Fm-3m Al(110) on Pm-3m KTaO3(110), fit 2 by r2SCAN+rVV10 (remark: this method failed a lab check: work of separation) → work of separation (WoS) 1.51 J/m^2
cubic CdTe (100) deposited on L-Mg₂NF (001) by r2SCAN+rVV10 → work of separation (WoS) 0.613 J/m^2, minimum atom–atom distance between film and substrate 2.28 Å, interface dipole 1.18 eV